crystal  space group  case  theory  remark  result
AgAl3As2Te2  P-4m2, no. 115  -  HSE06 with spin-orbit coupling  -  difference between the direct and fundamental band gaps (HSE06+SOC) 0.03 eV; E_g(HSE06) − E_g(HSE06+SOC) 0.07 eV
InLiMg2Te4  I-42m, no. 121  -  PBEsol, with the gap widened to HSE06's  -  electronic dielectric constant with a scissor shift to the HSE06 band gap 5.7; total (electronic + ionic) dielectric constant with the gap shifted to that of HSE06 8.2
BiO4Sc  I4_1md, no. 109  -  r²SCAN  -  enthalpy of formation -2.12 eV per atom
Co3Ga16Y4  P4/mmm, no. 123  (110) surface, non-spin-polarized  r²SCAN  -  E_surf 1.33 J m⁻²
MoN2Pr  Pnma, no. 62  -  r²SCAN  -  theoretical density 8.13 g/cc; E_hull (compound itself excluded from the hull) 33 meV/atom; Fermi-level density of states 0.09 per eV per atom
chalcopyrite AgGaS2  I-42d  -  r2SCAN's bands fitted to HSE06's (with spin-orbit coupling)  -  band gap used in the calculation (HSE06 with spin-orbit coupling) 2.23 eV
BaCl2F2Pb  P4mm, no. 99  (110) surface  r2SCAN+rVV10  -  E_surf 0.54 J m⁻²
L12 Ir3Ti  Pm-3m, no. 221  (211) surface  r²SCAN  -  vacuum work function 4.65 eV
AlTe  P6_3/mmc, no. 194  -  r2SCAN+rVV10  -  κ_lat along the a axis at 300 K from the phonon Boltzmann equation in r2SCAN 24.10 W/m-K; lattice thermal cond. κ_latt ∥ b (T = 300 K, r2SCAN, Boltzmann eq.) 24.10 W/m-K; r2SCAN BTE lattice thermal conductivity along c at 300 K 1.75 W/m-K; phonon MFP at 50% of cumulative κ_L at 300 K from the Boltzmann transport equation with r2SCAN 100.8 nm; direction-averaged phonon thermal conductivity of the isotopically pure crystal at 300 K from the Boltzmann transport equation with r2SCAN 18.78 W/m-K; four-phonon contribution to the total scattering rate of heat-carrying phonons at 300 K (BTE, r2SCAN) 15.8 %
CoNiZr2  Fm-3m, no. 225  -  r²SCAN  -  enthalpy of formation -0.30 eV per atom
pyrite-type CdO2  -  -  HSEsol  -  enthalpy of formation -0.57 eV per atom
Ni5P2Sr  R-3m, no. 166  -  r²SCAN  the magnetic order is undecided  magnetic moment 0.07 Bohr magnetons per atom
sudburyite (PdSb)  P63/mmc  (11-20) surface  GGA-PBEsol  -  vacuum work function 4.71 eV
Y2InSn3  Amm2  spin-orbit: if heavy  Ziman's formula (on r2SCAN's electron-phonon coupling, with PBEsol's spin-orbit correction)  -  temperature coefficient of the phonon-limited resistivity at 300 K (r2SCAN, with any spin-orbit correction) 0.345 % per K
YGaTeO6  P-31c  -  Boltzmann equation in r2SCAN  -  relative coherence contribution to the lattice thermal conductivity at 300 K (BTE, r2SCAN) 3.71 %; κ_ph anisotropy ratio (max/min, 300 K, r2SCAN-BTE) 1.27; r2SCAN BTE phonon thermal conductivity κ_ph in the direction of poorest heat conduction at 300 K 9.14 W/m-K; average frequency-normalised phonon broadening at 300 K at the r2SCAN level 1.2 %; average lattice thermal conductivity at 300 K (r2SCAN) 10.79 W/m-K
NaAs  P21/c  -  evGW0  -  computed bandgap energy 1.59 eV